{"compound": "amorphous In-Ga-Zn oxide (In:Ga:Zn = 5:1:3)", "system": "H atom (neighbours Zn at 1.64 Å (which has 3 O), Zn at 1.73 Å (4 O); nearest O at 2.61 and 2.74 Å) at an O vacancy holding one H (charge -1; as H on metal; the missing O was bonded to 2 In and 2 Zn; nearest metals In at 1.6 Å, In at 2.0 Å, Zn at 2.1 Å, Zn at 3.2 Å and Zn at 3.5 Å)", "method": "LAK on r2SCAN geometries", "remark": "such values missed their lab check, which had only other elements; a learned potential made the glass; metals trap two of the electrons, and in HSE06 such forms are almost never as stable as charge +1", "quadrupole coupling C_Q of ²H [MHz]": 0.067, "field-gradient asymmetry η": 0.37}
{"compound": "planar-constrained hexagonal h-GaN with 4.17% of the cations replaced by Ca and 4.17% by Ge", "system": "σ = 0, single SQS configuration, Ga44Ca2Ge2N48", "method": "r²SCAN", "remark": "not checked against measurements", "energy relative to the wurtzite phase [meV per formula unit]": 470.3}
{"compound": "amorphous gallium-zinc oxide (5:1 Ga:Zn)", "system": "O atom (bonded to 2 Ga and 1 Zn at 1.84 to 1.99 Å), defect-free, melt-quenched sample 7", "method": "r2SCAN with semicore states", "remark": "such values missed their lab check; a learned potential made the glass", "quadrupole coupling C_Q of ¹⁷O [MHz]": 5.01}
{"compound": "V2AlC", "space_group": "P63/mmc", "system": "Zr on V's site", "method": "optB86b-vdW on r2SCAN geometries", "remark": "not checked against measurements", "solution energy (against bulk Zr and bulk V) [eV]": 0.50}
{"compound": "GaN(10-10), with one OH on each top Ga and one H on each top N", "system": "etch step *Ga + *NH + HF(g) + NH3(g) → *Ga-F + *NH-H + NH3(g) (HF splitting its H-F bond over Ga and NH, with NH3 as the proton's relay), 0.99 nm² cell", "method": "r2SCAN+rVV10", "highest occupied level of the slab (before the step, relative to vacuum) [eV]": -6.52, "lowest unoccupied level of the slab (before the step, relative to vacuum) [eV]": -3.64}
{"compound": "breaking in water of the silicon–oxygen bond of SiF3-OSiH3, a cluster mimicking SiO2, by NH2OH binding through its own oxygen", "system": "microsolvated by 3 extra waters, 1 mol/L etchant, associative route", "method": "DLPNO-CCSD(T)/CBS//B3LYP-D4 plus ωB97M-V/SMD solvation", "remark": "this method missed its lab check; in ωB97M-V/SMD it lies below a neighboring minimum, so is no barrier from that side", "Gibbs energy of the fourth transition state relative to the separated reactants (2 H transfers, 25 °C) [kJ/mol]": 38.4, "Gibbs energy of the fifth transition state relative to the separated reactants (H transfer, 25 °C) [kJ/mol]": 34.2}
{"compound": "Ge", "system": "Cr_Ge center, at the measured lattice, charge 0, spin 1, about Td symmetry, nucleus: Ge with 4 Ge at 2.45 Å, 7.97 Å from the atom with the most spin, mean of 12 alike", "method": "HSE06", "remark": "may be spin-contaminated; the isotropic part lacks core polarization", "isotropic ⁷³Ge hyperfine coupling a [MHz]": 1.13, "axial ⁷³Ge hyperfine coupling b (A∥ = a + 2b) [MHz]": 0.27}
{"compound": "Mg1 O1", "system": "(Vac_Mg–Sc_Mg) defect complex, charge +2, spin 3/2, about C2v symmetry, nucleus: Mg with 6 O at 2.03 to 2.20 Å, 4.78 Å from the atom with the most spin, mean of 2 alike", "method": "HSE06", "remark": "the isotropic part lacks core polarization", "isotropic ²⁵Mg hyperfine coupling a [MHz]": 1.46, "axial ²⁵Mg hyperfine coupling b (A∥ = a + 2b) [MHz]": -0.23}
{"compound": "cyclo[CH2CH2CH2CH2CH2CH2CH2CH2]* on Pt(111)", "method": "rev-vdW-DF2", "longest C-C bond length within the adsorbate [Å]": 1.54}
{"compound": "clean (0001) surface of the β polymorph of Si3N4", "system": "band of the C-H stretch of CH3 bonded to two Si (the 2nd highest in wavenumber of 3 such; one mode per cell) at the reacting site after the step SiMe3(NMe2) → SiMe3* + NMe2*, supercell cross-section 1.5 nm²", "method": "PBEsol", "remark": "the product may have lower forms", "mean length of the stretching bonds [Å]": 1.116}
{"compound": "reaction Mo(PF3)6(g) + 8/3 SiH3Cl(g) → MoSi2(s) + 2/3 SiCl4(g) + 6 PF3(g) + 4 H2(g)", "method": "r2SCAN+rVV10//rev-vdW-DF2", "remark": "this method missed its lab check, putting depositions too far uphill", "electronic reaction energy [eV]": 2.42, "reaction free energy with each gas at 1 bar (200 °C) [eV]": -2.87, "reaction free energy with each gas at 1 bar (300 °C) [eV]": -3.86, "reaction free energy with each gas at 1 bar (400 °C) [eV]": -4.83}
{"compound": "elementary step H2O2_ad → 2 OH_ad on Rh(111) with an O precoverage of 11.9 × 10¹⁴ atoms/cm²", "system": "cell cross-section 1.01 nm^2", "method": "RPBE//rev-vdW-DF2", "remark": "the clean surface's value is doubtful", "energy of the transition state less that on the clean surface, both relative to the gas [eV]": 0.39}